Computed values

bare C54-phase TiSi2(001), S atom (bonded to Si and Ti of the surface) of reacted SO2 (split into 2 × O (on Si and Ti) and S (on Si and Ti)), coverage 0.64 per nm²
functional: r2SCAN ΔSCF on r2SCAN+rVV10 geometries
remark: not checked against measurements; the thin slab distorts; the surface is metastable, as it has a lower form; other products may be lower
S 2p3/2 BE shift from S with 2 bonded O neighbors in SO2 vapor (WF of the adsorbate-free surface added): -10.27 eV
initial-state S 2p3/2 binding energy shift (vs. S bound to 2 O in gaseous SO2, work function of the adsorbate-free surface added): -5.43 eV
final-state (FS) term of the S 2p3/2 CLS (ref. S bound to 2 O in SO2 gas, adsorbate-free surface WF added): -4.84 eV

adsorbate-free Cu (100) facet, S atom (bonded to H and C, and to 2 Cu of the surface) of intact adsorbed EtSH, coverage 0.99 per nm²
functional: r2SCAN ΔSCF on r2SCAN+rVV10 geometries
remark: not checked against measurements
core-level S 2p3/2 binding-energy shift (relative to S bonded to H and C in gaseous EtSH, after adding the adsorbate-free surface's work function): -0.55 eV
initial-state part of the S 2p3/2 shift (relative to S bonded to H and C in gaseous EtSH, after adding the adsorbate-free surface's work function): 2.63 eV
final-state (screening) part of the S 2p3/2 shift (relative to S bonded to H and C in gaseous EtSH, after adding the adsorbate-free surface's work function): -3.18 eV